Calculated properties

formula, case, theory, remark, result
gaseous Cr(CO)4(N2), name: tetracarbonyl(dinitrogen)chromium, G0W0@ωB97X-D3(BJ)//ωB97X-D3(BJ), not checked against measurements, "binding energy of occupied level 7, counted from the highest, with levels of like energy grouped 16.0 eV; binding energy of occupied level 8, counted from the highest, with levels of like energy grouped 16.5 eV; binding energy of occupied level 9, counted from the highest, with levels of like energy grouped 17.1 eV; binding energy of occupied level 10, counted from the highest, with levels of like energy grouped 18.4 eV; binding energy of occupied level 11, counted from the highest, with levels of like energy grouped 19.0 eV; binding energy of occupied level 12, counted from the highest, with levels of like energy grouped 20.2 eV"
α-cristobalite SiO2(101) at a hydroxyl coverage of 4.9 nm⁻² (one OH per silanol Si), "reaction O-SiHCl(OH)* + H2O → O-SiH(OH)2* + HCl (co-reactant's ligand exchange; following O-H* + SiHCl3 → O-SiHCl2* + HCl and then O-SiHCl2* + H2O → O-SiHCl(OH)* + HCl; the grafted Si is bonded to one O of the surface), periodic cell with a 1.63 nm² cross section", r2SCAN+rVV10, -, zero-point energy correction to the activation barrier from the adsorbed state 0.03 eV; ZPE(TS) − ZPE(separated reactants) 0.14 eV; ZPE correction to E_ads (before reaction) 0.11 eV; ZPE(separated products) − ZPE(separated reactants) -0.04 eV